{"compound": "Au1 K3 Sn4", "space_group": "Pmmn, No. 59", "system": "neutral point defect Va_Au, 32-atom cell, μi = μi(pure element)", "method": "MACE-MPA-0+D3(BJ) (machine-learned potential)", "remark": "doubtful: it relaxed to a cell whose proportions differ from the given one's by over 8%", "E_form [eV]": 0.9}
{"compound": "Hg1 S5 Se2 Zn6", "space_group": "R3m, No. 160", "system": "neutral point defect Va_S (site 1 of 5), 42-atom cell, μi = μi(pure element)", "method": "MACE-MPA-0+D3(BJ) (machine-learned potential)", "E_form [eV]": 4.0}
{"compound": "Ag2 Ga7 Sr3", "space_group": "C2/m, No. 12", "system": "neutral point defect Va_Ga (7-fold site), 36-atom cell, μi = μi(pure element)", "method": "r2SCAN", "E_form [eV]": 1.1}
{"compound": "Nb1 Si8 W3", "space_group": "P4/mmm, No. 123", "system": "neutral point defect Va_W (site 2 of 2), 48-atom cell, μi = μi(pure element)", "method": "r2SCAN", "E_form [eV]": 3.9}
{"compound": "La6 S8 Y1", "space_group": "I4/mmm, No. 139", "system": "neutral point defect Va_S (5-fold site), 30-atom cell, μi = μi(pure element)", "method": "r²SCAN+D3(BJ)-ATM", "E_form [eV]": 5.4}
{"compound": "Ir1 Rh9 Ti2", "space_group": "P4/mmm, No. 123", "system": "neutral point defect Rh_Ir, 48-atom cell, μi = μi(pure element)", "method": "r2SCAN", "E_form [eV]": 0.0}
{"compound": "Ga6 Pt1 Sr1", "space_group": "P4/mmm, No. 123", "system": "neutral point defect Ga_Pt, 32-atom cell, μi = μi(pure element)", "method": "PBEsol", "remark": "doubtful", "E_form [eV]": 1.9}
{"compound": "Ag1 Au2 In2", "space_group": "Pmmn, No. 59", "system": "neutral point defect Va_In (10-fold site), 30-atom cell, μi = μi(pure element)", "method": "BEEF-vdW", "remark": "doubtful: it includes the strain energy of another functional's geometry", "E_form [eV]": 0.6}
{"compound": "Ge1 Ni2 Pd2 Si1", "space_group": "P4mm, No. 99", "system": "neutral point defect Ge_Pd (next to 4 Ge, 4 Ni, 4 Pd and 1 Si), 24-atom cell, μi = μi(pure element)", "method": "PBEsol", "E_form [eV]": 2.7}
{"compound": "Cs1 Mg1 Rb1 Sn1", "space_group": "Amm2, No. 38", "system": "neutral point defect Mg_Sn (site 1 of 2), 32-atom cell, μi = μi(pure element)", "method": "PBEsol", "E_form [eV]": 1.8}
{"compound": "Al1 As4 Ga6 Sb3", "space_group": "P1, No. 1", "system": "neutral point defect Al_i, 28-atom cell, μi = μi(pure element)", "method": "LDA", "remark": "doubtful: it includes the strain energy of another functional's geometry", "E_form [eV]": 2.1}
{"compound": "Cd1 Pb3 S1 Se3", "space_group": "P1, No. 1", "system": "neutral point defect Cd_Pb (site 1 of 3), 32-atom cell, μi = μi(pure element)", "method": "LDA", "remark": "doubtful: it includes the strain energy of another functional's geometry", "E_form [eV]": 0.5}
{"compound": "Ag1 Co6 Cu1", "space_group": "C2/m, No. 12", "system": "neutral point defect Va_Ag, 32-atom cell, μi = μi(pure element)", "method": "BEEF-vdW", "remark": "doubtful: it includes the strain energy of another functional's geometry", "E_form [eV]": -0.1}
{"compound": "Ge2 S1 Te1", "space_group": "Cc, No. 9", "system": "neutral point defect Te_i, 32-atom cell, μi = μi(pure element)", "method": "PBEsol", "E_form [eV]": 1.6}
{"compound": "Ca1 P2 Pt4", "space_group": "P42/mnm, No. 136", "system": "neutral point defect Va_P, 28-atom cell, μi = μi(pure element)", "method": "PET-OMAD-S (machine-learned potential)", "E_form [eV]": 2.0}
{"compound": "Ba1 Na1 Nb2 O6", "space_group": "Cmmm, No. 65", "system": "neutral point defect O_i, 30-atom cell, μi = μi(pure element)", "method": "HSE06", "remark": "doubtful: it includes the strain energy of another functional's geometry", "E_form [eV]": -1.0}